According to r2SCAN+rVV10, a short-circuited TiN(111)/Hf₀.₅Zr₀.₅O₂(001)/TiN(111) capacitor with a polar Pca2_1 film and Ti-terminated electrodes (8 cation planes thick, ordered alloy, rock-salt TiN strained to fit the film, abrupt single-domain model, polarization counted from cubic fluorite, with W in place of all the outermost cations and 1 O added for each outermost cation at its top interface) (remark: not checked against measurements) has an energy per unit area for upward polarization relative to downward of -1.58 J/m^2 and a first-order offset voltage applied to the top electrode to make P_up and P_down equally stable of 1.58 V.